PBEsol run on substitutional Co on the Ru site at the Σ7(321)[-111] symmetric tilt grain boundary in CsCl-type RuAl, boundary loaded with 1.0 solute atoms per nm² (remark: not checked against measurements) finished: segregation energy from the same sort of site in bulk RuAl (negative if bound) at the most stable site = -0.36 eV